Computed values

## protonolysis reaction YCl3 + (CH3)2NNH2 → Y(CH3N(CH3)NH)Cl2 + HCl in the gas phase
ωB97X-D3(BJ) results
length of the newly formed Y–N bond in the first product: 2.12 Å
Mayer bond index for the Y-N bond formed in the first product: 1.16
Hirshfeld charge of Y in the first product: 0.77 e
r(H–Cl) for the bond formed in the second product: 1.28 Å
Mayer bond order of the new H-Cl bond in the second product: 0.99

## gaseous Y(NH2)(NEtMe)2, name: amidobis(ethylmethylamido)yttrium
ωB97X-D3(BJ) results
r(Y-N) (center to ligand): 2.168 Å
smallest ∠(N–Y–N): 116 degrees
maximum bond angle θ(N-Y-N): 122 degrees